Simulation summary

## Cd3TeI4 [I-4m2]
r2SCAN+rVV10 results
calculated Eg: 2.11 eV